First-principles data

Q: What does G0W0 from r2SCAN, before the exciton give for ilmenite-type TlSbO₃?
A: The computed band gap by G0W0, before the exciton is 4.23 eV.

Task: estimate the G0W0 from r2SCAN, before the exciton result for K₃LaTe₂O₉ in P6₃/mmc.
Answer: computed band gap by G0W0, before the exciton 5.72 eV

Q: What does G0W0 from r2SCAN, before the exciton give for B1 muriate of potash?
A: The computed band gap by G0W0, before the exciton is 8.60 eV.

Task: estimate the G0W0 from r2SCAN, before the exciton result for Na3LaO3 in Pm-3m.
Answer: computed band gap by G0W0, before the exciton 2.75 eV

Task: estimate the G0W0 from r2SCAN, before the exciton result for platinum tin oxide (PtSnO₄) in P2/m.
Answer: computed band gap by G0W0, before the exciton 1.19 eV

Q: What does G0W0 from r2SCAN, before the exciton give for magnesium zinc sulfide (Mg₂ZnS₃) in Cc?
A: The computed band gap by G0W0, before the exciton is 4.83 eV.

Task: estimate the G0W0 from r2SCAN, before the exciton result for potassium bismuth oxide (K₃BiO₄) in P-1.
Answer: computed band gap by G0W0, before the exciton 3.73 eV

Q: What does G0W0 from r2SCAN, before the exciton give for zircon-type scandium orthovanadate in I4₁/amd?
A: The computed band gap by G0W0, before the exciton is 4.68 eV.